Computed values

bilayer of GaSe-type Ga2SSe (Se-Ga-Ga-S from the bottom) on PtSe2 in AbC AccA stacking, stacking listed bottom to top, anions in uppercase, layers strained to a common in-plane lattice constant by LDA (remark: not checked against measurements) -> valence band edge Ev relative to the vacuum above the top surface -5.531 eV, CBM energy referenced to the top-surface vacuum level -4.394 eV
a parallel bilayer of WSi2N4 in AbBcBbA BcCaCcB stacking, at -2% biaxial strain, sites lettered from the bottom, anions in capitals by rev-vdW-DF2 (remark: not checked against measurements) -> valence band edge Ev relative to the vacuum above the top surface -5.515 eV, CBM energy referenced to the top-surface vacuum level -3.125 eV
bilayer of H-WSeTe (Te-W-Se from the bottom) on H-WSeTe (Se-W-Te from the bottom) in AbA BcB stacking, bottom-up stacking notation, uppercase anions by rev-vdW-DF2 (remark: not checked against measurements) -> valence band edge Ev relative to the vacuum above the top surface -5.504 eV, CBM energy referenced to the top-surface vacuum level -4.265 eV